MoOBr2I2 (C2/m), +1.5% biaxial strain in the (001) plane, other dimensions held by r2SCAN+rVV10 (remark: without LO-TO splitting) => highest zone-center phonon frequency 426 cm⁻¹
Sc-Ti-Ir compound Sc3TiIr4 (P4/mmm, tetragonal) by r²SCAN => formation energy -1.07 eV per atom
FrCsAg2Te2 (P-3m1) by r2SCANh => calculated smallest direct gap 1.402 eV
TaSi5C4Ge2 (P3m1, trigonal) by SCAN => density of states within about 0.4 eV of the Fermi level 0.261 states/eV per atom
LiSrSb (P4/nmm) by LDA => elastic constant C33 53.27 GPa, elastic constant C44 27.27 GPa, Poisson's ratio (Hill average) 0.217, longitudinal speed of sound in a polycrystal 4.058 km/s, transverse speed of sound in a polycrystal 2.439 km/s, elastic Debye temperature 271.1 K
potassium lithium tin telluride (K2Li2SnTe4) (C222, orthorhombic) by rev-vdW-DF2 => formation energy -0.77 eV per atom
scheelite HfGeO4 by HSE06+BSE => binding energy of the lowest direct exciton 0.442 eV, energy of the lowest bright exciton 5.883 eV, refractive index at 589 nm with excitons 2.107
ZrRuRhZn (Pmmm) by r²SCAN => volume 15.2 Å³ per atom
gamma-MoC (P-6m2, hexagonal), -1% biaxial strain in the (0001) plane by r2SCAN+rVV10 => density of states within about 0.2 eV of the Fermi level 0.190 states/eV per atom, mean Fermi velocity 5.943 10⁵ m/s, energy relative to the unstrained cell 5.326 meV/atom, mean in-plane stress, positive in tension -8.390 GPa
manganese oxide (MnO2) (Pnnm, orthorhombic), at 4.5 GPa by MACE-MPA-0 (machine-learned potential) (remark: doubtful) => lowest optical phonon at the zone centre (negative if imaginary) 99.72 cm⁻¹
W2VSi2Ge (Cmmm) by r²SCAN => volume 14.2 Å³ per atom
calcium platinum lead oxide (CaPtPb2O6) (Cmmm, orthorhombic), +4.5% uniaxial strain along [100], other dimensions held by PBEsol => lowest optical phonon at the zone centre (negative if imaginary) 33.00 cm⁻¹
LuCuGa (P63/mmc) by BEEF-vdW => volume 18.6 Å³ per atom
Ga3AlN3Sb (R3m, rhombohedral) by HSE06 => calculated band gap 0.00 eV
Sc-Hf-Cu-Zn compound ScHfCuZn (P4mm, tetragonal) by PBEsol (remark: doubtful) => mean Fermi velocity 1.986 10⁵ m/s
La-Ni-Ir compound La2NiIr (Cm, monoclinic) by r²SCAN => density 7.827 g/cm³, mean distance to the nearest neighbour 2.738 Å, mean distance from Ir to its 3 nearest neighbours 2.407 Å, mean distance from Ni to its 3 nearest neighbours 2.407 Å